| Formula | System | Functional | Remark | Net s spin on the atom (in its PAW sphere) [electrons] | Net p spin on the atom (in its PAW sphere) [electrons] |
|---|---|---|---|---|---|
| amorphous InGaZnO4 of low density (5.24 g/cm³) | O atom (neighbours Ga at 1.78 Å (which has 2 O), Zn at 1.94 Å (4 O), Zn at 1.96 Å (4 O); 2.9 Å from the defect) at an O vacancy holding one H (charge 0; as H on metal; the missing O was bonded to 2 Ga and 1 Zn; nearest metals Ga at 1.7 Å, Ga at 1.8 Å, Zn at 3.1 Å, Zn at 3.4 Å and In at 3.8 Å) | r2SCAN meta-GGA | a learned potential made the glass; this form is never the stable one in HSE06 | 0.003 | 0.069 |